Calculated properties

formula & space group & case & functional & result \\
\hline
Sr2FeZnO6 & Fm-3m & at p = 6 GPa & PBEsol+DMFT & computed electronic band gap 0.00 eV \\
Ti4Mo & I4/m & +1% uniaxial strain parallel to [100] & PET-OMat-S (machine-learned potential) & E_strain 0.436 meV per atom; stress along the uniaxial loading direction (positive for tension) 0.845 GPa \\